Within PBEsol, Ba4SnSiS8 [Pm] (remark: doubtful: the cell and its end members may not have kept one structure) is found to have a mixing energy relative to Ba2SiS4 and Ba2SnS4 in the P21/m structure of 8.373 meV/atom.